* SiMe3Cl adsorbed on GaN(10-10), with one OH on each top Ga and one H on each top N, coverage 1.01 per nm², intact: r²SCAN+rVV10 (remark: at best metastable, as a reacted form is lower in r2SCAN+rVV10) shortest nonbonded distance from adsorbate Cl to surface H 2.62 Å, largest change in Si-Cl bond length on adsorption 0.026 Å